Relaxed structures from a DFT study of these cases:
- a 2-atom Zn cluster on 4H-SiC(0001), with one H on each top Si atom
- a single Zn adatom on 4H-SiC(0001), with one H on each top Si atom
- a 3-atom Zn cluster on 4H-SiC(0001), with one H on each top Si atom
- a 4-atom Zn cluster on 4H-SiC(0001), with one H on each top Si atom
- a 5-atom Zn cluster on 4H-SiC(0001), with one H on each top Si atom
- a 6-atom Zn cluster on 4H-SiC(0001), with one H on each top Si atom

They can include metastable forms and reference structures, such as a clean host or a free molecule. Learned potentials proposed many of the starting structures, and made any amorphous part.

A slab (C48H24Si48Zn2), relaxed in r2SCAN+rVV10 with the first 36 atoms held:
122
Lattice="10.6518 0 0 -5.3259 9.2248 0 0 0 29.3" pbc="T T F"
H 0 0 2
H 5.326 0 2
H 2.663 1.537 2
H 7.989 1.537 2
H 0 3.075 2
H 5.326 3.075 2
H -2.663 4.612 2
H 2.663 4.612 2
H 0 6.15 2
H 5.326 6.15 2
H -2.663 7.687 2
H 2.663 7.687 2
C 0 0 3.098
C 5.326 0 3.098
C 2.663 1.537 3.098
C 7.989 1.537 3.098
C 0 3.075 3.098
C 5.326 3.075 3.098
C -2.663 4.612 3.098
C 2.663 4.612 3.098
C 0 6.15 3.098
C 5.326 6.15 3.098
C -2.663 7.687 3.098
C 2.663 7.687 3.098
Si 3.551 0 3.729
Si 8.876 0 3.729
Si 0.888 1.537 3.729
Si 6.214 1.537 3.729
Si -1.775 3.075 3.729
Si 3.551 3.075 3.729
Si 0.888 4.612 3.729
Si 6.214 4.612 3.729
Si -1.775 6.15 3.729
Si 3.551 6.15 3.729
Si -4.438 7.687 3.729
Si 0.888 7.687 3.729
C 3.551 0 5.617
C 8.877 -0.001 5.617
C 0.888 1.537 5.617
C 6.214 1.537 5.617
C -1.775 3.075 5.617
C 3.551 3.075 5.617
C 0.888 4.612 5.617
C 6.214 4.612 5.617
C -1.775 6.15 5.617
C 3.551 6.149 5.617
C -4.438 7.687 5.617
C 0.888 7.687 5.617
Si 0 -0.001 6.245
Si 5.327 -0.001 6.245
Si 2.663 1.537 6.245
Si 7.989 1.537 6.245
Si 0 3.075 6.246
Si 5.326 3.075 6.245
Si -2.662 4.612 6.245
Si 2.663 4.612 6.245
Si 0 6.149 6.246
Si 5.327 6.15 6.245
Si -2.663 7.687 6.246
Si 2.663 7.687 6.245
C 0.001 -0.001 8.129
C 5.327 -0.001 8.128
C 2.663 1.537 8.129
C 7.99 1.537 8.128
C 0 3.075 8.129
C 5.326 3.075 8.128
C -2.662 4.612 8.129
C 2.663 4.612 8.129
C 0.001 6.149 8.129
C 5.327 6.149 8.129
C -2.663 7.687 8.129
C 2.664 7.686 8.129
Si 1.776 0 8.764
Si 7.102 -0.001 8.763
Si -0.887 1.537 8.763
Si 4.439 1.536 8.762
Si 1.776 3.075 8.764
Si 7.102 3.075 8.762
Si -0.887 4.612 8.764
Si 4.439 4.612 8.762
Si -3.55 6.149 8.764
Si 1.776 6.149 8.764
Si -0.887 7.687 8.764
Si 4.439 7.687 8.764
C 1.776 0 10.658
C 7.102 -0.001 10.655
C -0.887 1.537 10.655
C 4.439 1.536 10.654
C 1.775 3.074 10.656
C 7.102 3.074 10.654
C -0.888 4.612 10.658
C 4.439 4.612 10.654
C -3.55 6.149 10.656
C 1.776 6.15 10.656
C -0.887 7.686 10.655
C 4.439 7.687 10.656
Si 0 0 11.274
Si 5.326 -0.001 11.272
Si 2.664 1.538 11.273
Si 7.99 1.537 11.271
Si 0 3.074 11.273
Si 5.327 3.074 11.265
Si -2.663 4.611 11.273
Si 2.663 4.612 11.271
Si 0.001 6.15 11.274
Si 5.327 6.15 11.271
Si -2.662 7.687 11.273
Si 2.663 7.687 11.274
H 5.325 0.003 12.763
H 10.65 0 12.764
H 2.67 1.541 12.764
H 7.987 1.54 12.763
H 0 3.072 12.764
H 5.329 3.07 12.76
H 2.667 4.611 12.763
H 7.983 4.608 12.764
H 5.326 6.146 12.763
H 0.001 6.152 12.764
H -2.66 7.686 12.764
H 2.663 7.688 12.765
Zn 4.623 4.276 15.227
Zn 6.097 1.772 15.293

A slab (C48H24Si48Zn2), relaxed in r2SCAN+rVV10 with the first 36 atoms held:
122
Lattice="10.6518 0 0 -5.3259 9.2248 0 0 0 29.3" pbc="T T F"
H 0 0 2
H 5.326 0 2
H 2.663 1.537 2
H 7.989 1.537 2
H 0 3.075 2
H 5.326 3.075 2
H -2.663 4.612 2
H 2.663 4.612 2
H 0 6.15 2
H 5.326 6.15 2
H -2.663 7.687 2
H 2.663 7.687 2
C 0 0 3.098
C 5.326 0 3.098
C 2.663 1.537 3.098
C 7.989 1.537 3.098
C 0 3.075 3.098
C 5.326 3.075 3.098
C -2.663 4.612 3.098
C 2.663 4.612 3.098
C 0 6.15 3.098
C 5.326 6.15 3.098
C -2.663 7.687 3.098
C 2.663 7.687 3.098
Si 3.551 0 3.729
Si 8.876 0 3.729
Si 0.888 1.537 3.729
Si 6.214 1.537 3.729
Si -1.775 3.075 3.729
Si 3.551 3.075 3.729
Si 0.888 4.612 3.729
Si 6.214 4.612 3.729
Si -1.775 6.15 3.729
Si 3.551 6.15 3.729
Si -4.438 7.687 3.729
Si 0.888 7.687 3.729
C 3.551 0 5.617
C 8.877 0 5.617
C 0.888 1.537 5.617
C 6.214 1.537 5.617
C -1.775 3.075 5.617
C 3.551 3.075 5.617
C 0.888 4.612 5.617
C 6.214 4.612 5.617
C -1.775 6.15 5.617
C 3.551 6.15 5.617
C -4.438 7.687 5.617
C 0.888 7.687 5.617
Si 0 0 6.245
Si 5.326 0 6.245
Si 2.663 1.537 6.245
Si 7.989 1.538 6.245
Si 0.001 3.075 6.245
Si 5.326 3.075 6.245
Si -2.662 4.612 6.245
Si 2.664 4.612 6.245
Si 0.001 6.15 6.245
Si 5.326 6.15 6.245
Si -2.663 7.687 6.245
Si 2.664 7.687 6.245
C 0.001 0 8.128
C 5.327 0 8.128
C 2.663 1.537 8.128
C 7.99 1.538 8.129
C 0 3.075 8.129
C 5.327 3.075 8.129
C -2.662 4.612 8.129
C 2.664 4.612 8.129
C 0.001 6.15 8.129
C 5.327 6.149 8.129
C -2.663 7.687 8.129
C 2.664 7.687 8.129
Si 1.776 0 8.763
Si 7.102 0 8.762
Si -0.887 1.537 8.763
Si 4.439 1.538 8.762
Si 1.776 3.075 8.763
Si 7.102 3.075 8.763
Si -0.887 4.612 8.764
Si 4.439 4.612 8.764
Si -3.55 6.15 8.764
Si 1.776 6.15 8.763
Si -0.887 7.687 8.762
Si 4.439 7.687 8.763
C 1.776 0 10.655
C 7.104 0 10.654
C -0.886 1.537 10.655
C 4.439 1.537 10.655
C 1.776 3.076 10.655
C 7.101 3.075 10.656
C -0.887 4.613 10.658
C 4.439 4.612 10.658
C -3.55 6.149 10.656
C 1.776 6.15 10.656
C -0.887 7.687 10.655
C 4.44 7.687 10.655
Si 0.001 0 11.274
Si 5.327 0 11.265
Si 2.663 1.538 11.271
Si 7.99 1.538 11.271
Si 0.001 3.075 11.273
Si 5.327 3.074 11.273
Si -2.663 4.612 11.273
Si 2.663 4.612 11.273
Si 0.001 6.151 11.273
Si 5.327 6.15 11.273
Si -2.663 7.687 11.271
Si 2.665 7.687 11.271
H 0.002 0 12.764
H 5.333 0 12.76
H 2.664 1.539 12.762
H 7.989 1.536 12.763
H 0.001 3.073 12.764
H 5.326 3.067 12.765
H 2.662 4.614 12.764
H 7.988 4.611 12.764
H 0.001 6.157 12.764
H 5.327 6.152 12.764
H -2.661 7.686 12.762
H 2.663 7.689 12.763
Zn 3.941 0.02 15.222
Zn 6.846 0.011 15.244

A slab (C48H24Si48Zn2), relaxed in r2SCAN+rVV10 with the first 36 atoms held:
122
Lattice="10.6518 0 0 -5.3259 9.2248 0 0 0 29.3" pbc="T T F"
H 0 0 2
H 5.326 0 2
H 2.663 1.537 2
H 7.989 1.537 2
H 0 3.075 2
H 5.326 3.075 2
H -2.663 4.612 2
H 2.663 4.612 2
H 0 6.15 2
H 5.326 6.15 2
H -2.663 7.687 2
H 2.663 7.687 2
C 0 0 3.098
C 5.326 0 3.098
C 2.663 1.537 3.098
C 7.989 1.537 3.098
C 0 3.075 3.098
C 5.326 3.075 3.098
C -2.663 4.612 3.098
C 2.663 4.612 3.098
C 0 6.15 3.098
C 5.326 6.15 3.098
C -2.663 7.687 3.098
C 2.663 7.687 3.098
Si 3.551 0 3.729
Si 8.876 0 3.729
Si 0.888 1.537 3.729
Si 6.214 1.537 3.729
Si -1.775 3.075 3.729
Si 3.551 3.075 3.729
Si 0.888 4.612 3.729
Si 6.214 4.612 3.729
Si -1.775 6.15 3.729
Si 3.551 6.15 3.729
Si -4.438 7.687 3.729
Si 0.888 7.687 3.729
C 3.551 0 5.617
C 8.877 0 5.617
C 0.888 1.537 5.617
C 6.214 1.537 5.617
C -1.775 3.075 5.617
C 3.551 3.075 5.617
C 0.888 4.612 5.617
C 6.214 4.612 5.617
C -1.775 6.15 5.617
C 3.551 6.149 5.617
C -4.438 7.687 5.617
C 0.888 7.687 5.617
Si 0 0 6.245
Si 5.326 -0.001 6.245
Si 2.663 1.537 6.245
Si 7.989 1.537 6.245
Si 0 3.075 6.246
Si 5.326 3.075 6.245
Si -2.662 4.612 6.245
Si 2.663 4.612 6.245
Si 0 6.149 6.245
Si 5.326 6.15 6.245
Si -2.663 7.687 6.245
Si 2.663 7.687 6.245
C 0.001 0 8.129
C 5.327 -0.001 8.128
C 2.663 1.537 8.129
C 7.99 1.537 8.129
C 0 3.074 8.13
C 5.327 3.075 8.128
C -2.662 4.612 8.129
C 2.663 4.612 8.129
C 0 6.149 8.129
C 5.326 6.149 8.129
C -2.663 7.687 8.129
C 2.664 7.687 8.128
Si 1.776 0 8.764
Si 7.102 -0.001 8.763
Si -0.887 1.537 8.764
Si 4.439 1.537 8.762
Si 1.776 3.074 8.764
Si 7.102 3.074 8.762
Si -0.887 4.612 8.764
Si 4.439 4.612 8.762
Si -3.55 6.149 8.763
Si 1.776 6.149 8.763
Si -0.887 7.686 8.762
Si 4.439 7.687 8.763
C 1.776 0 10.657
C 7.102 -0.001 10.655
C -0.887 1.537 10.657
C 4.439 1.536 10.654
C 1.776 3.074 10.656
C 7.102 3.074 10.654
C -0.888 4.612 10.657
C 4.439 4.612 10.655
C -3.55 6.149 10.655
C 1.776 6.15 10.656
C -0.888 7.686 10.653
C 4.439 7.687 10.655
Si 0 -0.001 11.274
Si 2.665 1.537 11.273
Si 7.988 1.536 11.273
Si 0 3.074 11.274
Si 5.327 3.074 11.266
Si -2.663 4.612 11.273
Si 2.663 4.612 11.27
Si 0 6.15 11.273
Si 5.327 6.151 11.271
Si -2.662 7.687 11.273
Si 2.664 7.687 11.274
Si 0 9.222 11.269
H 2.671 1.54 12.764
H 7.985 1.538 12.764
H 0.001 3.074 12.764
H 5.327 3.073 12.761
H 2.666 4.611 12.763
H 7.983 4.61 12.764
H 5.326 6.147 12.762
H 0 6.152 12.763
H -2.66 7.687 12.763
H 2.663 7.688 12.764
H -0.001 9.222 12.761
H 5.326 9.223 12.764
Zn 4.468 4.385 15.239
Zn 5.394 1.645 15.327

A slab (C48H24Si48Zn2), relaxed in PBEsol with the first 36 atoms held:
122
Lattice="10.6518 0 0 -5.3259 9.2248 0 0 0 29.3" pbc="T T F"
H 0 0 2
H 5.326 0 2
H 2.663 1.537 2
H 7.989 1.537 2
H 0 3.075 2
H 5.326 3.075 2
H -2.663 4.612 2
H 2.663 4.612 2
H 0 6.15 2
H 5.326 6.15 2
H -2.663 7.687 2
H 2.663 7.687 2
C 0 0 3.098
C 5.326 0 3.098
C 2.663 1.537 3.098
C 7.989 1.537 3.098
C 0 3.075 3.098
C 5.326 3.075 3.098
C -2.663 4.612 3.098
C 2.663 4.612 3.098
C 0 6.15 3.098
C 5.326 6.15 3.098
C -2.663 7.687 3.098
C 2.663 7.687 3.098
Si 3.551 0 3.729
Si 8.876 0 3.729
Si 0.888 1.537 3.729
Si 6.214 1.537 3.729
Si -1.775 3.075 3.729
Si 3.551 3.075 3.729
Si 0.888 4.612 3.729
Si 6.214 4.612 3.729
Si -1.775 6.15 3.729
Si 3.551 6.15 3.729
Si -4.438 7.687 3.729
Si 0.888 7.687 3.729
C 3.551 -0.001 5.617
C 8.877 -0.001 5.617
C 0.888 1.537 5.617
C 6.214 1.537 5.617
C -1.775 3.074 5.617
C 3.551 3.074 5.617
C 0.888 4.612 5.617
C 6.214 4.612 5.617
C -1.775 6.149 5.617
C 3.551 6.149 5.617
C -4.438 7.687 5.617
C 0.888 7.687 5.617
Si 2.663 1.536 6.247
Si 7.989 1.536 6.247
Si 0 3.073 6.247
Si 5.326 3.074 6.247
Si -2.663 4.611 6.247
Si 2.663 4.611 6.247
Si 0 6.148 6.247
Si 5.326 6.148 6.247
Si -2.663 7.686 6.247
Si 2.663 7.686 6.247
Si 0 9.223 6.247
Si 5.326 9.223 6.247
C 2.662 1.536 8.131
C 7.989 1.535 8.131
C 0 3.073 8.131
C 5.326 3.073 8.131
C 2.662 4.61 8.132
C 7.989 4.611 8.131
C -0.001 6.148 8.131
C 5.325 6.148 8.132
C -2.664 7.685 8.131
C 2.662 7.685 8.132
C -0.001 9.223 8.131
C 5.325 9.223 8.132
Si 4.437 1.535 8.767
Si 9.763 1.535 8.768
Si 1.774 3.072 8.768
Si 7.101 3.072 8.767
Si -0.889 4.609 8.767
Si 4.438 4.61 8.767
Si 1.774 6.147 8.767
Si 7.101 6.147 8.767
Si -0.889 7.685 8.767
Si 4.437 7.685 8.768
Si -3.551 9.222 8.768
Si 1.774 9.222 8.767
C 4.438 1.535 10.659
C 9.764 1.536 10.66
C 1.775 3.073 10.661
C 7.102 3.073 10.658
C -0.888 4.611 10.659
C 4.439 4.611 10.66
C 1.775 6.149 10.66
C 7.101 6.148 10.659
C -0.888 7.686 10.658
C 4.438 7.686 10.66
C -3.551 9.223 10.66
C 1.775 9.223 10.659
Si 0 -0.001 11.277
Si 2.664 1.536 11.278
Si 7.988 1.536 11.278
Si 0 3.075 11.278
Si 5.327 3.073 11.276
Si 2.663 4.612 11.274
Si 7.989 4.611 11.278
Si -0.002 6.149 11.276
Si 5.326 6.149 11.276
Si -2.663 7.686 11.278
Si 2.663 7.687 11.276
Si 0 9.223 11.278
H 0.003 0.002 12.78
H 2.665 1.539 12.782
H 7.987 1.535 12.781
H 0.001 3.078 12.782
H 5.329 3.074 12.78
H 2.666 4.615 12.784
H 7.986 4.609 12.781
H 5.319 6.146 12.783
H -0.002 6.151 12.78
H -2.662 7.685 12.781
H 2.663 7.679 12.783
H 0 9.22 12.781
Zn 4.323 4.728 15.299
Zn 1.824 6.128 15.288

A slab (C48H24Si48Zn2), relaxed in rev-vdW-DF2 with the first 36 atoms held:
122
Lattice="10.6518 0 0 -5.3259 9.2248 0 0 0 29.3" pbc="T T F"
H 0 0 2
H 5.326 0 2
H 2.663 1.537 2
H 7.989 1.537 2
H 0 3.075 2
H 5.326 3.075 2
H -2.663 4.612 2
H 2.663 4.612 2
H 0 6.15 2
H 5.326 6.15 2
H -2.663 7.687 2
H 2.663 7.687 2
C 0 0 3.098
C 5.326 0 3.098
C 2.663 1.537 3.098
C 7.989 1.537 3.098
C 0 3.075 3.098
C 5.326 3.075 3.098
C -2.663 4.612 3.098
C 2.663 4.612 3.098
C 0 6.15 3.098
C 5.326 6.15 3.098
C -2.663 7.687 3.098
C 2.663 7.687 3.098
Si 3.551 0 3.729
Si 8.876 0 3.729
Si 0.888 1.537 3.729
Si 6.214 1.537 3.729
Si -1.775 3.075 3.729
Si 3.551 3.075 3.729
Si 0.888 4.612 3.729
Si 6.214 4.612 3.729
Si -1.775 6.15 3.729
Si 3.551 6.15 3.729
Si -4.438 7.687 3.729
Si 0.888 7.687 3.729
C 3.551 0 5.624
C 8.877 0 5.624
C 0.888 1.537 5.624
C 6.214 1.538 5.624
C -1.775 3.075 5.624
C 3.551 3.075 5.624
C 0.888 4.612 5.624
C 6.214 4.612 5.624
C 3.551 6.15 5.624
C -1.775 6.15 5.624
C -4.438 7.687 5.624
C 0.888 7.687 5.624
Si 0 0 6.26
Si 5.326 0 6.259
Si 2.663 1.538 6.259
Si 7.989 1.537 6.259
Si 0 3.075 6.259
Si 5.326 3.075 6.259
Si -2.663 4.612 6.259
Si 2.663 4.612 6.259
Si 0 6.15 6.259
Si 5.326 6.15 6.259
Si -2.663 7.687 6.259
Si 2.663 7.687 6.259
C 5.326 0 8.149
C 2.663 1.538 8.15
C 7.989 1.537 8.15
C 0 3.075 8.15
C 5.326 3.075 8.149
C -2.663 4.613 8.149
C 2.663 4.612 8.149
C 0 6.15 8.149
C 5.326 6.15 8.149
C -2.663 7.688 8.149
C 2.663 7.687 8.149
C 0 0 8.15
Si 1.776 0 8.79
Si 7.101 0 8.789
Si -0.887 1.537 8.79
Si 4.438 1.537 8.789
Si 1.775 3.075 8.79
Si 7.102 3.075 8.789
Si -0.888 4.612 8.789
Si 4.438 4.612 8.79
Si -3.55 6.15 8.79
Si 1.775 6.15 8.79
Si -0.888 7.688 8.789
Si 4.438 7.687 8.789
C 1.776 0 10.69
C 7.102 0.001 10.688
C -0.887 1.538 10.69
C 4.439 1.536 10.688
C 1.775 3.074 10.689
C 7.102 3.075 10.687
C -0.889 4.612 10.688
C 4.439 4.612 10.689
C -3.551 6.15 10.689
C 1.775 6.15 10.689
C -0.888 7.688 10.687
C 4.439 7.688 10.688
Si 0 0 11.314
Si 5.327 -0.001 11.313
Si 2.664 1.538 11.314
Si 7.989 1.538 11.314
Si 0 3.076 11.314
Si 5.327 3.073 11.311
Si -2.664 4.612 11.313
Si 2.663 4.612 11.311
Si -0.002 6.15 11.311
Si 5.326 6.151 11.312
Si -2.662 7.687 11.314
Si 2.664 7.688 11.311
H 2.665 1.54 12.814
H 7.988 1.538 12.814
H 0.001 3.078 12.814
H 5.331 3.069 12.81
H 2.663 4.612 12.812
H 7.987 4.612 12.814
H -0.006 6.15 12.811
H 5.324 6.153 12.813
H -2.663 7.686 12.814
H 2.666 7.69 12.811
H 0.001 9.223 12.813
H 5.325 9.224 12.814
Zn 4.567 4.44 15.541
Zn 1.737 6.162 15.492

A slab (C48H24Si48Zn3), relaxed in r2SCAN+rVV10 with the first 36 atoms held:
123
Lattice="10.6518 0 0 -5.3259 9.2248 0 0 0 29.3" pbc="T T F"
H 0 0 2
H 5.326 0 2
H 2.663 1.537 2
H 7.989 1.537 2
H 0 3.075 2
H 5.326 3.075 2
H -2.663 4.612 2
H 2.663 4.612 2
H 0 6.15 2
H 5.326 6.15 2
H -2.663 7.687 2
H 2.663 7.687 2
C 0 0 3.098
C 5.326 0 3.098
C 2.663 1.537 3.098
C 7.989 1.537 3.098
C 0 3.075 3.098
C 5.326 3.075 3.098
C -2.663 4.612 3.098
C 2.663 4.612 3.098
C 0 6.15 3.098
C 5.326 6.15 3.098
C -2.663 7.687 3.098
C 2.663 7.687 3.098
Si 3.551 0 3.729
Si 8.876 0 3.729
Si 0.888 1.537 3.729
Si 6.214 1.537 3.729
Si -1.775 3.075 3.729
Si 3.551 3.075 3.729
Si 0.888 4.612 3.729
Si 6.214 4.612 3.729
Si -1.775 6.15 3.729
Si 3.551 6.15 3.729
Si -4.438 7.687 3.729
Si 0.888 7.687 3.729
C 3.551 0 5.617
C 8.877 -0.001 5.616
C 0.888 1.536 5.617
C 6.214 1.537 5.617
C -1.775 3.075 5.617
C 3.551 3.074 5.617
C 0.887 4.612 5.617
C 6.214 4.612 5.617
C -1.775 6.149 5.617
C 3.551 6.149 5.616
C -4.438 7.686 5.617
C 0.888 7.687 5.616
Si 2.663 1.536 6.245
Si 7.989 1.536 6.245
Si 0 3.073 6.245
Si 5.326 3.073 6.245
Si -2.663 4.611 6.245
Si 2.662 4.611 6.245
Si 0 6.149 6.245
Si 5.325 6.149 6.245
Si -2.663 7.686 6.245
Si 2.663 7.686 6.244
Si -5.326 9.223 6.245
Si 0 9.224 6.244
C 5.325 -0.001 8.127
C 2.663 1.535 8.129
C 7.989 1.536 8.129
C -0.001 3.073 8.129
C 5.326 3.074 8.129
C 2.661 4.61 8.128
C 7.988 4.611 8.129
C -0.002 6.148 8.128
C 5.326 6.147 8.129
C -2.663 7.685 8.128
C 2.662 7.685 8.127
C 5.326 9.222 8.128
Si 4.438 1.535 8.764
Si 9.764 1.534 8.763
Si 1.775 3.071 8.764
Si 7.1 3.073 8.764
Si -0.888 4.609 8.763
Si 4.436 4.609 8.763
Si 1.775 6.147 8.761
Si 7.1 6.148 8.764
Si -0.888 7.686 8.763
Si 4.436 7.685 8.761
Si -3.551 9.222 8.764
Si 1.774 9.222 8.761
C -0.887 1.535 10.654
C 4.438 1.536 10.656
C 1.775 3.073 10.655
C 7.101 3.074 10.658
C -0.887 4.61 10.656
C 4.437 4.611 10.655
C 1.777 6.148 10.652
C 7.101 6.148 10.658
C -0.888 7.686 10.654
C 4.437 7.687 10.652
C -3.551 9.222 10.656
C 1.773 9.222 10.652
Si 5.326 -0.001 11.272
Si 2.663 1.536 11.273
Si 7.989 1.533 11.267
Si 0.001 3.073 11.273
Si 5.325 3.074 11.274
Si -2.662 4.612 11.269
Si 2.662 4.611 11.272
Si 0.003 6.15 11.265
Si 5.323 6.15 11.268
Si -2.662 7.687 11.274
Si 2.662 7.686 11.27
Si -5.326 9.223 11.272
H 2.662 1.537 12.763
H 7.988 1.532 12.759
H -0.003 3.076 12.764
H 5.328 3.075 12.765
H -2.663 4.61 12.769
H 2.661 4.614 12.762
H 0.003 6.147 12.76
H 5.322 6.152 12.759
H -2.663 7.682 12.765
H 2.662 7.686 12.76
H 0.003 9.222 12.762
H 5.322 9.221 12.762
Zn 7.964 3.077 15.114
Zn -1.185 5.283 15.118
Zn 6.793 5.498 15.128

A slab (C48H24Si48Zn3), relaxed in r2SCAN+rVV10 with the first 36 atoms held:
123
Lattice="10.6518 0 0 -5.3259 9.2248 0 0 0 29.3" pbc="T T F"
H 0 0 2
H 5.326 0 2
H 2.663 1.537 2
H 7.989 1.537 2
H 0 3.075 2
H 5.326 3.075 2
H -2.663 4.612 2
H 2.663 4.612 2
H 0 6.15 2
H 5.326 6.15 2
H -2.663 7.687 2
H 2.663 7.687 2
C 0 0 3.098
C 5.326 0 3.098
C 2.663 1.537 3.098
C 7.989 1.537 3.098
C 0 3.075 3.098
C 5.326 3.075 3.098
C -2.663 4.612 3.098
C 2.663 4.612 3.098
C 0 6.15 3.098
C 5.326 6.15 3.098
C -2.663 7.687 3.098
C 2.663 7.687 3.098
Si 3.551 0 3.729
Si 8.876 0 3.729
Si 0.888 1.537 3.729
Si 6.214 1.537 3.729
Si -1.775 3.075 3.729
Si 3.551 3.075 3.729
Si 0.888 4.612 3.729
Si 6.214 4.612 3.729
Si -1.775 6.15 3.729
Si 3.551 6.15 3.729
Si -4.438 7.687 3.729
Si 0.888 7.687 3.729
C 3.551 -0.001 5.617
C 8.877 -0.001 5.617
C 0.888 1.537 5.617
C 6.214 1.537 5.617
C -1.775 3.074 5.617
C 3.551 3.075 5.617
C 0.888 4.612 5.617
C 6.214 4.612 5.617
C -1.775 6.149 5.617
C 3.551 6.149 5.617
C -4.438 7.687 5.617
C 0.888 7.687 5.617
Si 2.663 1.536 6.245
Si 7.989 1.536 6.245
Si 0 3.073 6.245
Si 5.326 3.073 6.245
Si 2.663 4.611 6.245
Si 7.989 4.611 6.244
Si 0 6.148 6.245
Si 5.325 6.148 6.245
Si -2.663 7.686 6.244
Si 2.662 7.686 6.245
Si 0 9.224 6.245
Si 5.326 9.223 6.244
C 2.663 1.536 8.129
C 7.988 1.535 8.129
C 0 3.073 8.129
C 5.325 3.073 8.129
C 2.662 4.611 8.129
C 7.989 4.61 8.128
C 0 6.148 8.128
C 5.325 6.148 8.128
C -2.663 7.685 8.128
C 2.662 7.685 8.129
C 0 9.223 8.129
C 5.325 9.223 8.128
Si 4.437 1.535 8.763
Si 9.763 1.535 8.762
Si 1.774 3.072 8.763
Si 7.1 3.072 8.762
Si -0.888 4.61 8.762
Si 4.437 4.609 8.762
Si 1.774 6.147 8.763
Si 7.1 6.147 8.761
Si -0.888 7.685 8.761
Si 4.437 7.685 8.762
Si -3.552 9.223 8.761
Si 1.774 9.222 8.763
C 4.437 1.535 10.656
C 9.763 1.536 10.655
C 1.774 3.073 10.656
C 7.1 3.072 10.654
C -0.888 4.61 10.654
C 4.437 4.61 10.654
C 1.775 6.148 10.656
C 7.101 6.148 10.654
C -0.887 7.685 10.653
C 4.438 7.685 10.654
C -3.552 9.224 10.653
C 1.775 9.222 10.656
Si 2.662 1.535 11.271
Si 7.989 1.536 11.271
Si -0.001 3.074 11.272
Si 5.326 3.074 11.271
Si 2.663 4.611 11.271
Si 7.988 4.611 11.269
Si -0.001 6.148 11.271
Si 5.326 6.148 11.269
Si -2.663 7.687 11.267
Si 2.664 7.686 11.272
Si -5.326 9.224 11.269
Si 0 9.223 11.271
H 2.66 1.531 12.763
H 7.989 1.537 12.763
H -0.003 3.074 12.763
H 5.327 3.075 12.762
H 2.664 4.611 12.763
H 7.988 4.612 12.762
H -0.005 6.149 12.763
H 5.327 6.147 12.762
H -2.661 7.69 12.76
H 2.667 7.685 12.764
H -5.324 9.221 12.762
H -0.003 9.22 12.763
Zn -2.462 6.154 15.427
Zn 5.93 7.574 15.411
Zn -3.435 7.128 17.744

A slab (C48H24Si48Zn3), relaxed in r2SCAN+rVV10 with the first 36 atoms held:
123
Lattice="10.6518 0 0 -5.3259 9.2248 0 0 0 29.3" pbc="T T F"
H 0 0 2
H 5.326 0 2
H 2.663 1.537 2
H 7.989 1.537 2
H 0 3.075 2
H 5.326 3.075 2
H -2.663 4.612 2
H 2.663 4.612 2
H 0 6.15 2
H 5.326 6.15 2
H -2.663 7.687 2
H 2.663 7.687 2
C 0 0 3.098
C 5.326 0 3.098
C 2.663 1.537 3.098
C 7.989 1.537 3.098
C 0 3.075 3.098
C 5.326 3.075 3.098
C -2.663 4.612 3.098
C 2.663 4.612 3.098
C 0 6.15 3.098
C 5.326 6.15 3.098
C -2.663 7.687 3.098
C 2.663 7.687 3.098
Si 3.551 0 3.729
Si 8.876 0 3.729
Si 0.888 1.537 3.729
Si 6.214 1.537 3.729
Si -1.775 3.075 3.729
Si 3.551 3.075 3.729
Si 0.888 4.612 3.729
Si 6.214 4.612 3.729
Si -1.775 6.15 3.729
Si 3.551 6.15 3.729
Si -4.438 7.687 3.729
Si 0.888 7.687 3.729
C 3.551 0 5.617
C 8.877 0 5.617
C 0.888 1.537 5.617
C 6.214 1.537 5.617
C -1.775 3.075 5.617
C 3.551 3.075 5.617
C 0.888 4.612 5.617
C 6.214 4.612 5.617
C -1.775 6.15 5.617
C 3.551 6.15 5.617
C -4.438 7.687 5.617
C 0.888 7.687 5.617
Si 0 0 6.245
Si 5.326 0 6.245
Si 2.663 1.538 6.245
Si 7.989 1.537 6.245
Si 0 3.075 6.245
Si 5.326 3.075 6.245
Si -2.663 4.612 6.245
Si 2.663 4.612 6.245
Si 0 6.149 6.245
Si 5.326 6.15 6.245
Si -2.663 7.687 6.245
Si 2.663 7.687 6.245
C 0 0 8.128
C 5.326 0 8.129
C 2.663 1.538 8.128
C 7.989 1.537 8.128
C 0 3.075 8.129
C 5.326 3.075 8.128
C -2.663 4.612 8.129
C 2.663 4.612 8.129
C 0 6.15 8.129
C 5.326 6.15 8.128
C -2.663 7.687 8.129
C 2.663 7.687 8.129
Si 1.775 0 8.763
Si 7.102 0 8.763
Si -0.888 1.537 8.763
Si 4.438 1.538 8.763
Si 1.776 3.075 8.763
Si 7.101 3.074 8.763
Si -0.888 4.612 8.763
Si 4.439 4.612 8.763
Si -3.551 6.15 8.763
Si 1.776 6.15 8.763
Si -0.888 7.687 8.763
Si 4.439 7.687 8.763
C 1.775 0.001 10.654
C 7.102 0 10.655
C 4.438 1.538 10.654
C 9.764 1.536 10.654
C 1.776 3.074 10.655
C 7.101 3.074 10.654
C -0.888 4.612 10.657
C 4.44 4.612 10.654
C -3.551 6.15 10.655
C 1.776 6.15 10.657
C -0.888 7.688 10.657
C 4.44 7.687 10.654
Si 0 0 11.273
Si 5.327 0.002 11.271
Si 2.663 1.537 11.273
Si 7.989 1.537 11.273
Si 0.001 3.072 11.271
Si 5.326 3.075 11.273
Si 2.665 4.61 11.271
Si 7.987 4.611 11.271
Si 0 6.15 11.266
Si 5.326 6.15 11.273
Si -2.665 7.688 11.271
Si 2.665 7.689 11.271
H 0 0 12.762
H 5.325 0.001 12.763
H 2.664 1.536 12.763
H 7.99 1.539 12.763
H -0.001 3.074 12.763
H 5.326 3.075 12.762
H 2.665 4.613 12.763
H 7.989 4.61 12.763
H 0 6.15 12.769
H 5.324 6.15 12.763
H -2.663 7.689 12.763
H 2.665 7.686 12.763
Zn -0.768 4.824 15.083
Zn 1.531 6.147 15.083
Zn -0.763 7.476 15.082
